Q: What does RPBE//r²SCAN+rVV10 give for the reaction SiMe2Cl2 → SiMe2Cl* + Cl* (SiMe2Cl2 = dichlorodimethylsilane) on pristine TiN(100) (A = 1.16 nm² per cell) (remark: r2SCAN+rVV10 missed its lab check on barriers; a lower path may exist)?
A: The activation energy Ea referenced to the adsorbed state is 0.14 eV and the transition-state energy referenced to the reactants at infinite separation is 0.44 eV.

Task: estimate the rev-vdW-DF2//r²SCAN+rVV10 result for the reaction O-H* + SiH(NMe2)3 → O-SiH(NMe2)2* + HNMe2 (SiH(NMe2)3 = tris(dimethylamino)silane) on amorphous SiO2 film surface with an areal OH density of 4.1/nm² (A = 1.45 nm² per cell) (remark: r2SCAN+rVV10 missed its lab check on barriers; one patch of a glass that a learned potential made; the slab has a lower form).
Answer: activation energy Ea referenced to the adsorbed state 0.65 eV and transition-state energy referenced to the reactants at infinite separation -0.55 eV

Q: What does RPBE//r²SCAN+rVV10 give for the etch step (*Si)2(*SiI)SiI + I2(g) → (*Si)2SiI2 + *SiI2 (I2 breaking the Si-Si dimer bond) on Si(100)-(2×1) slab fully I-capped at the dimers, one I per dimer atom (surface area of 1.18 nm² per cell) (remark: r2SCAN+rVV10 missed its lab check on barriers; a lower path may exist; includes the strain of a crowded layer)?
A: The activation energy Ea, referenced to the adsorbed state is 3.96 eV and the energy of the TS referenced to the separated reactants is 3.95 eV.

Task: estimate the r²SCAN+rVV10 result for the reaction MoO2(acac)2 → MoO2(acac)2* (between the inhibitors; MoO2(acac)2 = bis(acetylacetonato)dioxomolybdenum) at a full inhibitor layer of bis(dimethylamino)dimethylsilane (bound by SiMe2(NMe2)2 → SiC6H17N2* + ½ H2; 2.0 per nm²) on bare Mo(110) slab (A = 1.54 nm² per cell) (remark: not checked against measurements; the adsorbed precursor is ionized, so this holds only at about one per cell; the inhibitors move aside, over an unknown barrier; the top may be a constrained point on the way into the layer).
Answer: activation energy Ea referenced to the adsorbed state 1.13 eV

Task: estimate the HSE06-D3(BJ)//r²SCAN+rVV10 result for the reaction C11H19O2* + H* → Hthd at a full inhibitor layer of 2,2,6,6-tetramethyl-3,5-heptanedione (enol) (bound by Hthd + OH* → C11H19O2* + H2O; 1.8 per nm²) on amorphous Al2O3 film surface with an areal OH density of 7.2/nm² (A = 1.11 nm² per cell) (remark: r2SCAN+rVV10 missed its lab check on layers' densities and losses; crowded by its periodic images; one patch of a glass that a learned potential made; the slab has a lower form).
Answer: Ea 1.41 eV

Q: What does RPBE//r²SCAN+rVV10 give for the reaction Cl* + H* → HCl(g) (recombinative desorption) at the two atoms of one dimer (Ge-Cl and Ge-H) on (001)-(2×1) surface of Si0.5Ge0.5 strained to silicon (−2.0%), hydrogen-terminated away from the reaction site (A = 2.36 nm² per surface cell) (remark: r2SCAN+rVV10 missed its lab check on barriers; one random arrangement of the alloy)?
A: The Ea is 1.55 eV, the Ea,rev (from adsorbed products) is 0.09 eV and the max(Ej − Ei) over all states i and later states j of the reaction path, including the desorbed state is 1.55 eV.

Q: What does rev-vdW-DF2//r²SCAN+rVV10 give for the reaction O-H* + HfCpCl3 → O-HfCl3* + CpH (HfCpCl3 = trichloro(cyclopentadienyl)hafnium) on amorphous HfO2 with 6.7 OH per nm² (1.19 nm² cell) (remark: r2SCAN+rVV10 missed its lab check on barriers; one patch of a glass that a learned potential made)?
A: The activation energy Ea referenced to the adsorbed state is 1.04 eV and the transition-state energy referenced to the reactants at infinite separation is -0.91 eV.

Task: estimate the rev-vdW-DF2//r²SCAN+rVV10 result for the reaction C6H11O* + H2 → C6H12O + H* at a full inhibitor layer of 3-hexyne (bound by hexyne + H* → C6H11*; 3.0 per nm²) on hydroxylated monoclinic ZrO2(-111), with 4.5 bridging OH per nm² (1.33 nm² cell) (remark: r2SCAN+rVV10 missed its lab check on layers' densities and losses; a higher saddle may lie on the way).
Answer: activation energy Ea referenced to the adsorbed state 1.25 eV and transition-state energy referenced to the reactants at infinite separation 1.23 eV

Q: What does r²SCAN+rVV10 give for the reaction O-H* + Ru(dmbd)(CO)3 → O-Ru(CO)3(dmbd·H)* (Ru(dmbd)(CO)3 = tricarbonyl(2,3-dimethylbutadiene)ruthenium) on β-Si3N4(0001) with 6.0 × 10¹⁴ cm⁻² OH and 6.0 × 10¹⁴ cm⁻² NH (A = 1.50 nm² per cell) (remark: this method missed its lab check on barriers; the saddle may be that of another motion; the slab has a lower form)?
A: The activation energy Ea referenced to the adsorbed state is 1.23 eV and the transition-state energy referenced to the reactants at infinite separation is 0.54 eV.

Task: estimate the HSE06-D3(BJ)//r²SCAN+rVV10 result for the reaction aniline → NHPh* + H* (by N-H scission) on amorphous MoO3 with 4.1 OH per nm² (a model of molybdenum's native oxide) (1.46 nm² cell) (remark: r2SCAN+rVV10 missed its lab check on barriers; a spin crossing wasn't calculated; an electron probably moves on adsorption; its electronic state is in doubt; one patch of a glass that a learned potential made; the adsorbed molecule is an ion; the path was followed in a higher electronic state).
Answer: activation energy Ea referenced to the adsorbed state 1.68 eV

Task: estimate the r²SCAN+rVV10 result for the reaction Ge2H6(g) → GeH3* + GeH3* (dissociative adsorption) at the two atoms of one dimer (bare Ge and bare Ge) on otherwise H-covered Ge(001)-2×1 (2.56 nm² cell) (remark: this method missed its lab check on barriers).
Answer: Ea (relative to the adsorbed state) 0.92 eV, apparent barrier referenced to separated reactants 0.38 eV and Ea,overall (largest energy increase from any state to a later one) 0.92 eV

Task: estimate the r²SCAN+rVV10 result for the reaction CH3* + H* → CH4(g) (recombinative desorption) at two neighbouring top atoms (Si-CH3 and Si-H) on 4H-SiC(0001) (rest of the surface covered with H) (in-plane supercell area of 0.98 nm²) (remark: this method missed its lab check on barriers; a spin crossing wasn't calculated).
Answer: Ea 3.43 eV and activation barrier for the reverse reaction, starting from the adsorbed products 0.11 eV

Q: What does HSE06-D3(BJ)//r²SCAN+rVV10 give for the reaction N-H* + HfI4 → N-HfI3* + HI on AlN(0001) with a mixed 3:1 NH2:NH3 termination, one group on every top Al atom (A = 1.00 nm² per cell) (remark: r2SCAN+rVV10 missed its lab check on barriers; the polar slab has an unscreened field)?
A: The activation energy Ea referenced to the adsorbed state is 0.54 eV and the transition-state energy referenced to the reactants at infinite separation is -1.81 eV.

Q: What does optB88-vdW//r²SCAN+rVV10 give for the reaction SiMe3(NMe2) → C5H14NSi* + H* (by C-H scission; SiMe3(NMe2) = (dimethylamino)trimethylsilane) on bare WC(0001), ending in W (A = 0.88 nm² per cell) (remark: r2SCAN+rVV10 missed its lab check on barriers; a lower, reacted state exists)?
A: The activation energy Ea referenced to the adsorbed state is 0.40 eV.

Q: What does optB88-vdW//r²SCAN+rVV10 give for the reaction BuPO3H2 → O2P(OH)Bu* + H* (by O-H scission; BuPO3H2 = butylphosphonic acid) on Cu2O(100) surface bearing 5.6 bridging OH groups per nm², representing the native oxide of copper (A = 1.43 nm² per cell) (remark: r2SCAN+rVV10 missed its lab check on barriers; a lower path may exist)?
A: The activation energy Ea referenced to the adsorbed state is 0.60 eV and the transition-state energy referenced to the reactants at infinite separation is -0.98 eV.

Task: estimate the r²SCAN+rVV10 result for the etch step HCl(g) → Cl (on 3 Pt) + H (on 1 Pt) (HCl breaking its H-Cl bond) on Pt (111) surface, no adsorbates (surface area of 1.07 nm² per cell) (remark: not checked against measurements; no saddle was found).
Answer: transition-state energy relative to the initial state of the path 0.00 eV